Computed values

* V7Ru (Im-3m): WC density of states N(E) averaged over approximately EF ± 0.2 eV 1.405 states/eV per atom
* InGaAsSb (R3m): PET-OMat-S (machine-learned potential) (remark: metallic, and in good metals electrons carry most of the heat; the lattice part leaves out scattering by electrons, so may be too high) mean phonon thermal conductivity κph at a temperature of 300 K 5.881 W/(m·K), lattice contribution to the thermal conductivity normal to the c axis at 300 K 5.820 W/(m·K), c-axis lattice thermal conductivity at 300 K 6.002 W/(m·K), directionally averaged lattice thermal conductivity at 300 K without isotope scattering 5.906 W/(m·K)
* Ir2CoCuAl4 (C222): PET-OMat-S (machine-learned potential) Hill shear modulus 79.56 GPa, Young's modulus E in the Hill approximation 206.9 GPa, Hill-averaged Poisson ratio 0.300, polycrystalline P-wave velocity 5.422 km s⁻¹, polycrystalline transverse sound velocity 2.896 km s⁻¹, θD^el 405.0 K
* In2AlP2As (P3m1), -0.5% (0001) biaxial strain: r2SCAN strain energy Es 0.614 meV atom⁻¹, half-trace of the in-plane stress tensor (compression negative) -0.782 GPa
* Al2Ga3N3O3 (Pmm2): r2SCAN+D3(BJ) average volume per atom 11.8 Å3/atom
* HfAg2 (P4/nmm): HSE06 lowest optical phonon frequency at Γ (imaginary shown as negative) 63.53 1/cm
* K2TeO4 (I4/mmm): PBEsol second-order elastic constant C13 26.27 GPa, second-order elastic constant C33 100.6 GPa, second-order elastic constant C44 20.16 GPa, Hill-averaged Poisson ratio 0.251, polycrystalline P-wave velocity 5.424 km s⁻¹, polycrystalline transverse sound velocity 3.128 km s⁻¹
* Sn2GeSi (P-4m2), -1.5% biaxial strain in the (001) plane: LDA computed bandgap energy 0.00 eV